Simulation summary

* a-InGaZnO (In:Ga:Zn = 1:2:1), O atom (bonded to 2 Ga and 1 Zn; 2.82 Å from the defect) at an O vacancy holding one H (charge +1; as H on metal; the missing O was bonded to 1 In, 1 Ga and 1 Zn; nearest metals Ga at 1.8 Å, Zn at 2.3 Å, In at 2.6 Å, Ga at 3.2 Å and Zn at 3.3 Å): r²SCAN (remark: not checked against measurements; a learned potential made the glass; without the cell's charged background, about 0.2 eV higher per unit of positive charge; with the core hole its sign may differ) initial-state O 1s core-level shift (CLS) from the mean O binding energy in the defect-free film -0.19 eV, initial-state oxygen 1s core-electron binding energy minus that of the same atom without the defect -0.08 eV
* amorphous In-Zn oxide (In:Zn = 1:3), O atom (bonded to 1 In and 3 Zn; 3.52 Å from the defect) at an O vacancy with one H 2.1 Å away (charge -1; as H on metal; the missing O was bonded to 2 In and 2 Zn; the metals nearest to the vacant site are Zn at 1.7 Å, In at 2.0 Å, Zn at 2.3 Å, In at 2.6 Å and Zn at 2.6 Å): HSE06 on r²SCAN geometries (remark: such values missed their lab check; a learned potential made the glass; it may ionize in a larger cell; metals trap two of the electrons, and in HSE06 such forms are almost never as stable as charge +1) oxygen-17 quadrupolar coupling C_Q -2.78 MHz
* HfO2 (space group Pca21), Lu on Hf's site, charge 0, spin 1/2, about C1 symmetry, nucleus: Hf with 7 O at 2.03 to 2.24 Å, 2.24 Å from the atom with the most spin: HSE (remark: a lower, rearranged state exists; the defect's images may have set the spin's place; the electron may be partly the host's own) site spin magnetisation (Voronoi-cell integration) -0.004 electrons, d-projected spin magnetization within the atom's PAW sphere -0.004 electrons
* gas-phase protonolysis TS for WO$_{2}$(OH)Cl + H$_{2}$O → WO$_{2}$(OH)$_{2}$ + HCl, on the S = 0 spin surface: ωB97X-D3(BJ) modulus of the imaginary frequency ω‡ 743 1/cm, Hirshfeld charge of the first reactant fragment -0.10 e
* InGaZnO$_{4}$ (space group P2/m), complex of an aluminum-on-gallium substitution and the oxygen self-interstitial, cation-ordered structure, total magnetic moment 1 μB for q = +1 and 0 μB for q = 0: r²SCAN (remark: one charge would lose its carrier to a band; such energies were too low in their lab check) photon energy of vertical emission on electron capture at charge +1, if radiative 0.82 eV, optical ionization energy (vertical) for hole detrapping from charge +1 0.97 eV
* Zn-doped InAlP$_{2}$ (P-4m2, 3.12% of In sites substituted, 3.4×10²⁰ cm⁻³), ordered alloy, periodically repeated neutral dopants, lattice constants fixed at the undoped r2SCAN values: r²SCAN (remark: not checked against measurements) mean Δa/a$_{0}$ (free cell) -0.126 %, fractional change in the c lattice constant if the supercell were relaxed 0.037 %, in-plane lattice strain (⊥ c) on relaxing the cell -0.207 %, Δa/a per unit doping concentration -3.69 Å³, calculated lattice-strain contribution to the doping-induced band gap change -0.015 eV
* the reaction CH3C(CH2)OH* → CH3C(CH)OH* + H* on Al/Ru-terminated RuAl(110): harmonic transition-state theory on r²SCAN+rVV10//rev-vdW-DF2 (remark: the same calculation in rev-vdW-DF2 missed its lab check on barriers; the slab's lower magnetic state isn't used) log10 of the forward rate constant in s⁻¹ at 200 °C 12.6, log10 of the forward rate constant in s⁻¹ at 300 °C 12.7, log10 of the forward rate constant in s⁻¹ at 400 °C 12.8, log10(k$_{rev}$/s⁻¹) at 300 °C, per site at unit coverages 7.0, log10 of the probability of reaction per surface impingement from the gas at 300 °C 0.0
* CH$_{2}$C(O)CCHC* + O* → CHC(O)CCHC* + OH* step on the (100) surface of Ir: RPBE//rev-vdW-DF2 (remark: not checked against measurements) ΔE$_{rxn}$ (species adsorbed separately) -0.57 eV
* zinc-blende GaP (space group F-43m), Si on Ga's site next to a vacancy of Ga, charge -1, spin 1/2, about C1 symmetry, nucleus: P with 4 Ga at 2.36 to 2.40 Å, 3.84 Å from the atom with the most spin: HSE (remark: the isotropic part lacks core polarization) ³¹P Fermi contact hyperfine constant 42.7 MHz, axial hyperfine parameter b of phosphorus-31 (with A∥ = a + 2b) 17.2 MHz
* Ru(acac)3 adsorbed on Si0.5Ge0.5(100)-(2×1), with one H on each dimer atom, coverage 0.41 per nm², intact: r²SCAN+rVV10 (remark: one random arrangement of the alloy) Bader charge on the adsorbate (net, positive for electron loss) -0.04 e, adsorption-induced change in vacuum level, ΔE$_{vac}$ -0.21 eV, absolute value of the Hirshfeld magnetic moment on the adsorbate 1.00 μ_B
* a-In-Ga-O (cation ratio In:Ga = 1:2), O atom (bonded to 1 In and 2 Ga; 2.79 Å from the defect) at an O vacancy (charge +2; the missing O was bonded to 1 In and 2 Ga; nearest metals Ga at 1.8 Å, In at 2.1 Å, Ga at 2.6 Å, Ga at 3.2 Å and In at 3.3 Å): r²SCAN (remark: not checked against measurements; a learned potential made the glass; includes a lasting rearrangement of the glass; without the cell's charged background, about 0.2 eV higher per unit of positive charge; with the core hole its sign may differ) initial-state O 1s core-level shift (CLS) from the mean O binding energy in the defect-free film 0.94 eV, initial-state oxygen 1s core-electron binding energy minus that of the same atom without the defect 0.39 eV
* clean (111) surface of Cu$_{2}$O, C atom (in CH3; bonded to 3 H, and to O of the surface; one of 2 alike) of reacted AlMe3 (split into CH3Al (on O), CH3 (on O) and CH3CuO (with CuO from the slab, with no bond to the surface)), coverage = 0.81/nm2: HSE06 ΔSCF on r²SCAN+rVV10 geometries (remark: not checked against measurements; another termination may be more stable; the surface is metastable, as it has a lower form; includes a rearrangement of the slab; other products may be lower; less sure, as electrons probably drifted into a level that the hole pulls down) C 1s core-level shift with respect to C bound to 3 H and Al in gaseous TMA 1.82 eV
* Zn diffusion along the Σ3(112)[1-10] symmetric tilt GB in fcc Rh: GGA-PBEsol (remark: the same calculation in r2SCAN missed its lab check) solute segregation energy from the preferred site in bulk rhodium (negative for binding) -0.13 eV
* clean Ni(111), surface Ni atom (bonded to 9 Ni, and to C of the adsorbate; 0.1 Å above the adsorbate-free surface's top heavy atom; one of 6 alike) beside reacted Mo(CO)6 (split into C5MoO5 (on Ni) and CO (on Ni)), coverage = 1.20/nm2: PBEsol ΔSCF on r²SCAN+rVV10 geometries (remark: its lab check passed, but had no case like this; other products may be lower; about the mean of a spin-split line) Ni 2p3/2 relative binding energy (substrate line set to zero) 0.07 eV
* HfZrO$_{4}$ (space group Pc), complex of an aluminum-on-zirconium substitution and a tungsten-on-hafnium substitution, polar orthorhombic phase, Hf and Zr in alternate (001) planes, charge -1, spin 1, about C1 symmetry, nucleus: Zr with 7 O at 2.04 to 2.28 Å, 3.46 Å from the atom with the most spin: r²SCAN on HSE06 geometries site spin magnetisation (Voronoi-cell integration) 0.007 electrons
* F-43m ZnTe host with sodium incorporated at 1.56% of the zinc lattice positions (2.8×10²⁰ cm⁻³), periodic impurity array (q = 0), undoped r2SCAN+rVV10 latt. params., w/o SOC: LAK on r²SCAN geometries (remark: not checked against measurements) v$_{doped}$/v$_{undoped}$ (band velocity at the Fermi surface, supercell folding corrected) 0.90, Fermi-surface spectral weight of the unfolded band 88 %, Na-derived fraction of the band at the Fermi level E$_{F}$ 0.2 %, fraction of the band on the replaced host atom prior to doping, at the Fermi surface 0.3 %